We ran HSE12s on the (001) surface of RhTaO4 (space group P2/c) (10.2 Å film) and found that its E$_{vac}$ − E$_{VBM}$ is 7.3 eV.
When a neutral Cl vacancy in Y2GeCl2 (space group R-3m) (35-atom cell) is calculated with HSE06+D3(BJ), the calculated widest DOS gap near the Fermi level E$_{F}$ is 0.529 eV and the calculated energy gap between occupied and unoccupied states is 0.000 eV.
When Co$_{6}$AlSi (space group P4/mmm, tetragonal) is calculated with DFT-PBEsol, the DOS near E$_{F}$ (about ±0.4 eV) is 1.251 states/eV per atom, the spin polarization near the Fermi level is -49.90 % and the max. atomic spin moment m$_{s}$ is 1.552 μ_B.
When the (110) surface of TiTaWAl (space group P4mm) (11.5 Å film) is calculated with DFT-HSE06, the workfunction is 4.9 eV.
We ran DFT-HSE06 on a (11-20)-oriented slab of MgSc$_{2}$Au$_{4}$In (thickness ≈ 12 Å, indexed as {110} in the underlying cubic cell, Al substituted for the outermost In) and found that its calculated band gap is 0.0 eV.
When Mg$_{2}$SeI$_{2}$ (space group P-3m1, trigonal) is calculated with SevenNet-l3i5+D3(BJ) (machine-learned potential), the ΔE$_{f}$ is -1.3 eV atom⁻¹.
We ran N12-SX on the (10-10) surface of α-UO3 (space group P-3m1) (13.0 Å film) (remark: doubtful: the step to a band edge, which was taken from another method's bands, may not hold here) and found that its E$_{vac}$ − E$_{CBM}$ is 4.7 eV.
When TiPtS$_{3}$Te (space group P3m1, trigonal) is calculated with DFT (LDA), the DOS near E$_{F}$ (about ±0.4 eV) is 0.489 states/eV per atom.
When V$_{2}$CrCo (space group P4/mmm, tetragonal) is calculated with DFT-r2SCAN (remark: doubtful), the ΔE$_{f}$ is -0.1 eV atom⁻¹.
When a Cu-for-Pd substitution (next to 12 Pd) in MnPd$_{7}$ (space group Fm-3m, cubic) (sublattice concentration 1/28) is calculated with DFT-HSE06 (remark: not the ground state; doubtful), the total magnetic moment per cell is 27.36 μ_B.
We ran N12-SX on the (010) face of Mg$_{3}$SSe$_{2}$ (space group Cc, monoclinic) (slab thickness = 18.6 Å) and found that its calculated band gap is 4.0 eV.
We ran HSEsol on the (010) face of α-ruthenium tetraphosphide (space group P2$_{1}$/c, monoclinic) (slab thickness = 11.6 Å) (remark: doubtful: it includes the strain energy of another functional's geometry) and found that its specific surface energy is 2.2 J/m2.
When a Na-for-Y substitution in alpha-yttrium dicarbide (sublattice concentration 1/8) is calculated with BEEF-vdW, the substitution energy E$_{sub}$ is 2.4 eV.
When the (11-20) face of CsPbBiCl$_{6}$ (space group P312, trigonal) (slab thickness = 11.0 Å) is calculated with PET-OMat-S (machine-learned potential), the specific surface energy is 0.2 J/m2.
When a neutral In antisite on the Zr site (site 1 of 2) in Zr$_{3}$In (space group I4/mmm, tetragonal) (36-atom supercell, Zr-rich conditions) is calculated with r2SCAN+D3(BJ)-ATM (remark: doubtful: it includes the strain energy of another functional's geometry), the defect formation enthalpy ΔH$_{f}$ is 1.1 eV.
We ran DFT-PBEsol on a Rb-for-Ba substitution (6-fold site) in Ba$_{3}$MoO$_{6}$ (space group P2$_{1}$/c, monoclinic) (sublattice concentration 1/12) and found that its total magnetic moment per cell is 1 μ_B and its max. atomic spin moment m$_{s}$ is 0.282 μ_B.
When Au substituting for Ru in WRuNi2 (space group I-4m2) (1 in 8) is calculated with DFT-r2SCAN, the substitution energy E$_{sub}$ is 0.6 eV.
When a neutral In-on-Al antisite (site 1 of 3) in Al3GaInN5 (space group Imm2, orthorhombic) (cell size N_atoms = 50) is calculated with DFT-HSE06, the calculated widest DOS gap near the Fermi level E$_{F}$ is 3.126 eV and the calculated energy gap between occupied and unoccupied states is 3.126 eV.
When a Fe-for-Pd substitution in CsCl-type PdAl (sublattice concentration 1/16) is calculated with r2SCAN+rVV10, the DOS near E$_{F}$ (about ±0.4 eV) is 0.336 states/eV per atom, the spin polarization near the Fermi level is -4.35 %, the total magnetic moment per cell is 2.036 μ_B and the max. atomic spin moment m$_{s}$ is 2.038 μ_B.
When KVH2Cl2 (space group P4/mmm) is calculated with N12, the DOS near E$_{F}$ (about ±0.4 eV) is 0.542 states/eV per atom, the spin polarization near the Fermi level is 99.92 % and the max. atomic spin moment m$_{s}$ is 1.818 μ_B.
We ran r2SCAN+SOC on a Ca-for-Mo substitution in molybdenum diarsenide (space group C2/m, monoclinic) (doped with 8.33% calcium) and found that its DOS near E$_{F}$ (about ±0.4 eV) is 0.365 states/eV per atom.
We ran DFT-r2SCAN on a (110) film of PtZnIn (about 11 Å thick, with Sn for the outermost In) and found that its workfunction is 4.5 eV.
We ran GAM on HfZr$_{3}$Se$_{8}$ (space group R-3m, rhombohedral) and found that its CBM effective mass is 0.43 m_0.
When C14 Laves phase ScTc$_{2}$ (space group P6$_{3}$/mmc, hexagonal) is calculated with r2SCAN+SOC (remark: doubtful: it includes the strain energy of another functional's geometry), the ΔE$_{f}$ is -0.3 eV atom⁻¹.